Computed values

crystal  symmetry  method  remark  E_f [eV per atom]  measured
cubic tripotassium bismuthide  -  PBE  -  -0.36  K3Bi (P63/mmc): formation enthalpy = -226.5 kJ/mol
Cu2AlGaO4  P-3m1  LDA  doubtful: it includes the strain energy of another functional's geometry  -1.95  -